Calculated properties

Compound & Space group & Functional & Result \\
\hline
Ti6Co7 & R-3m & r2SCAN meta-GGA & Ti 3d PDOS at EF (states/eV/Ti atom) 0.89; Co 3d PDOS at EF (states/eV/Co atom) 0.63 \\
CuZr4S8 & F-43m & r2SCAN meta-GGA & Cu 3d PDOS at EF (states/eV/Cu atom) 0.047; Zr 4d PDOS at EF (states/eV/Zr atom) 0.69; S 3p PDOS at EF (states/eV/S atom) 0.072 \\